Formula  Symmetry  Method  Result
KSr2SbBr8  P2/m  HSE  theoretical minimum direct band gap 3.27 eV; theoretical energy gap including spin-orbit interaction 3.15 eV; theoretical min. direct gap (incl. SOC) 3.15 eV
Ca6Ge2NF  Fm-3m, no. 225  HSE  theoretical minimum direct band gap 0.69 eV; theoretical energy gap including spin-orbit interaction 0.65 eV
Ca3As2F  C2/c, no. 15  r²SCAN  theoretical minimum direct band gap 1.22 eV
C8H7BrO4  P21/c  HSE  theoretical minimum direct band gap 2.95 eV; theoretical energy gap including spin-orbit interaction 2.94 eV
Rb2Hg3Br8  C2/m, no. 12  HSE  theoretical minimum direct band gap 3.67 eV; theoretical energy gap including spin-orbit interaction 3.45 eV; theoretical min. direct gap (incl. SOC) 3.53 eV
AgBSe2  I-42d, no. 122  GW (G0W0@r2SCAN)  theoretical minimum direct band gap 2.81 eV; renormalisation factor Z at the valence-band maximum 0.78; quasiparticle weight at the conduction band minimum 0.80; theoretical energy gap including spin-orbit interaction 2.78 eV; theoretical min. direct gap (incl. SOC) 2.78 eV
YBi2InO6  P21/c, no. 14  HSE  theoretical minimum direct band gap 4.05 eV; theoretical energy gap including spin-orbit interaction 3.61 eV; theoretical min. direct gap (incl. SOC) 3.65 eV
indium vanadate (InVO4)  I41/amd, no. 141  HSE  theoretical minimum direct band gap 4.16 eV; theoretical energy gap including spin-orbit interaction 4.16 eV
SnReO4Cl  Pmn21, no. 31  r2SCAN+rVV10  theoretical minimum direct band gap 2.95 eV; theoretical energy gap including spin-orbit interaction 2.88 eV
Tl3Cu2F7  I4/mmm  r2SCAN+U  theoretical minimum direct band gap 1.97 eV; theoretical energy gap including spin-orbit interaction 1.97 eV
Ag2HgSnTe2S2  C2, no. 5  GW (G0W0@HSE06)  theoretical minimum direct band gap 0.87 eV; renormalisation factor Z at the valence-band maximum 0.76; quasiparticle weight at the conduction band minimum 0.78; theoretical energy gap including spin-orbit interaction 0.78 eV; theoretical min. direct gap (incl. SOC) 0.78 eV
Pb2ZnNpO8  Cmmm  HSE  theoretical minimum direct band gap 2.84 eV